BiInRbH (space group P3m1)
functional: DFT-LDA
Hill shear modulus: 14.48 GPa
VRH Young's modulus: 36.27 GPa
single-crystal elastic constant C11: 62.81 GPa
single-crystal elastic constant C12: 21.37 GPa
single-crystal elastic constant C13: 14.31 GPa

Al5Sb3Te3 (space group Pmm2)
functional: HSE06 hybrid DFT
ΔE$_{f}$: -0.41 eV atom⁻¹